Calculated properties

crystal  space group  system  theory  remark  result  experiment
chalcopyrite CuBSe2  I-42d  Ti substituting for Cu, 1 in 8  BEEF-vdW  -  net spin moment of the cell 2.932 μB; largest spin moment on one atom 1.647 μB  -
double perovskite Ba$_2$O$_6$ReZn  -  neutral V$_\text{Re}$, simulation box of 40 atoms  PBEsol  -  net spin moment of the cell 0.939 μB; largest spin moment on one atom 0.084 μB  -
CoGaNi$_2$Y$_4$  Pmm2  -  WC  doubtful: it includes the strain energy of another functional's geometry  energy of mixing from Y4Co3Ga and Y4Ni3Ga in the Pmm2 structure 5.771 meV/atom  -
ordered Ba$_{0.375}$Sr$_{0.625}$TiO$_3$  P4/mmm  neutral V$_\text{Sr}$ (site 4 of 4), 40-atom supercell, referenced to the pure elements  r2SCAN  -  formation energy 9.73 eV  -
FeCo2  C2/m  (001) surface, 7.9 Å film  PBEsol  -  density of states within about 0.2 eV of the Fermi level 1.060 states/eV per atom; spin polarisation near the Fermi level -66.43 %; largest spin moment on one atom 2.644 μB  -
YCoSb2  P4/nmm  neutral Y vacancy, 32-atom cell  BEEF-vdW  -  density of states within about 0.4 eV of the Fermi level 0.598 states/eV per atom; spin polarisation near the Fermi level -4.23 %; net spin moment of the cell 5.447 μB; largest spin moment on one atom 0.768 μB  -
VHfTaO6  P42nm  (100) surface, 9.5 Å film  PBEsol  -  density of states within about 0.2 eV of the Fermi level 0.356 states/eV per atom; spin polarisation near the Fermi level 100 %; largest spin moment on one atom 1.714 μB  -
K2CdSiTe4  I-42m  -  PBEsol  -  formation energy -0.58 eV/atom  -
CNNbTi  I4$_1$md  Sb$_\text{Nb}$, substitution level 1/8  PBEsol  -  substitution energy 6.24 eV  -
D022 NbPd$_3$  -  Zn$_\text{Nb}$, substitution level 1/9  HSE06  -  density of states within about 0.4 eV of the Fermi level 0.343 states/eV per atom  -
YSc4InN6  Pm  C substituting for N (next to 1 In, 3 Sc and 2 Y), 1 in 12  r2SCAN  -  lattice constant a 5.646 Å; lattice constant b 3.269 Å; lattice constant c 7.975 Å; mean distance from the doped site to its 6 nearest neighbours 2.331 Å; change in volume per atom 1.023 %  -
Ba2Zr6O13  C2/m  neutral Ba-on-Zr antisite (site 2 of 3), 42-atom cell, from the pure elements  PET-MAD-S 1.6 (machine-learned potential)  -  formation energy -1.88 eV  -
K2NiF4-type C2S  -  Ru$_\text{Si}$, substitution level 1/5  r2SCAN  -  substitution energy 6.28 eV  -
La$_4$Pd$_3$Pt  Pmm2  neutral Pd$_\text{Pt}$, 32-atom supercell, referenced to the pure elements  r²SCAN+D3(BJ)-ATM+SOC  doubtful: it includes the strain energy of another functional's geometry  formation energy 0.79 eV  -
Ni$_5$PtSe$_8$  I$\bar{4}$m2  neutral V$_\text{Ni}$ (4-fold site), simulation box of 28 atoms  r2SCAN  -  density of states within about 0.4 eV of the Fermi level 0.530 states/eV per atom  -
N$_4$Ti$_3$V  Cmmm  neutral Vac$_\text{V}$, 32-atom supercell, referenced to the pure elements  mBEEF  doubtful: it includes the strain energy of another functional's geometry  formation energy 1.28 eV  -
βII-lithium manganese orthosilicate  -  Cu$_\text{Mn}$, substitution level 1/4  vdW-DF-cx  doubtful: the moment doesn't fit the electron count, so bands are partly filled on this k-mesh  calculated widest gap near the Fermi level 2.171 eV; calculated gap between filled and empty levels 0.000 eV  -
Mg$_2$Pd$_2$Sc (10$\bar{1}$1) surface  P$\bar{3}$m1  film thickness 12.7 Å  r²SCAN+SOC  -  work function 3.62 eV  -
Pd$_6$SiSn$_2$ (10$\bar{1}$0) surface  P$\bar{6}$2m  film thickness 18.0 Å  vdW-DF-cx  -  work function 4.47 eV  -
Mo$_5$Ta$_4$ (110) surface  I4/mmm  film thickness 13.6 Å  rev-vdW-DF2  -  work function 4.86 eV  -
Ca2N  R-3m  neutral O interstitial, 36-atom cell, N-rich  SOGGA  doubtful: it includes the strain energy of another functional's geometry  formation energy -4.37 eV  -
K$_2$Pd$_3$Te$_4$ (110) surface  Fmmm  film thickness 11.4 Å  TASK  doubtful  work function 3.99 eV  -
ruthenium zinc silicide RuZn2Si  -  (10-10)-oriented film, with a thickness of about 10 Å, orientation given in the ordered crystal's own axes  BEEF-vdW  -  work function 4.53 eV  -
Ga$_2$Mg$_2$S$_5$  P$\bar{3}$m1  nanosheet, number of layers: 1  HSE06+D3  -  ionization energy 6.08 eV  -
InAlSe2  C2/c  -  PBEsol  -  volume 25.0 Å³/atom  -
L10 manganese aluminum  -  Cd$_\text{Al}$, substitution level 1/16  HSE06  doubtful  substitution energy 0.62 eV  -
Ga6Te4SeS  Cm, #8  atomically thin sheet, 2 monolayers  LDA  doubtful  ionization energy 5.50 eV  -
ScHfIrCo  F-43m  -  r2SCAN  -  lattice constant a 6.417 Å  -
Ir$_5$SrZn$_7$  C2  neutral V$_\text{Ir}$ (next to 4 Ir and 6 Zn), 26-atom supercell, referenced to the pure elements  r²SCAN-L  doubtful: it includes the strain energy of another functional's geometry  formation energy 1.14 eV  -
silicon dioxide  C2/c  Br$_\text{O}$ (site 1 of 3), 8.33% Br substitution  HSE06  -  calculated widest gap near the Fermi level 2.820 eV; calculated gap between filled and empty levels 2.423 eV; net spin moment of the cell 1 μB; largest spin moment on one atom 0.142 μB  undoped SiO2 (amorphous, fused silica): band gap 9.0 eV (298 K)
ordered Si$_{0.5}$Ge$_{0.1}$Sn$_{0.4}$  I$\bar{4}$m2  Al$_\text{Si}$ (site 3 of 3), substitution level 1/15  TM  doubtful: it includes the strain energy of another functional's geometry  substitution energy 0.38 eV  -
tetragonal barium molybdate(VI)  -  Er$_\text{Mo}$, substitution level 1/4  PBEsol  -  substitution energy 4.52 eV  -